- amorphous HfO2 with 6.7 OH per nm², reaction O-[C6H11]* + Ru(EtCp)2 → O-Ru(EtCp)* + [C6H11]EtCp (Ru(EtCp)2 = bis(ethylcyclopentadienyl)ruthenium) at a full inhibitor layer of 3-hexyne (bound by hexyne + H* → C6H11*; 2.5 per nm²), 1.19 nm² cell, gas at 10 Pa: transition-state theory on optB88-vdW//r²SCAN+rVV10 (remark: not checked against measurements; an unconfirmed saddle; one patch of a glass that a learned potential made; with estimated vibrations) log10 of the rate constant of the reaction from the adsorbed state in s⁻¹ (250 °C) -21.1